DFT results

## Y2RuRhB4 [P2_1/m]
PBE results
min. plasma freq. over all directions: 1.75 eV
intraband plasma frequency maximised over crystal directions: 2.47 eV
root mean square Fermi velocity: 2.26 10⁵ m/s
bulk resistivity times mean free path, ρ0λ: 24.9 10⁻¹⁶ Ω m²
resistivity × electron MFP, best axis: 20.9 10⁻¹⁶ Ω m²
resistivity times electron mean free path along the axis where the product is largest: 39.2 10⁻¹⁶ Ω m²

## 3R delafossite YCuO2
HSE06 results
calculated band gap Eg: 3.9 eV
lab value: YCuO2 (phase not stated): optical gap = 3.5 eV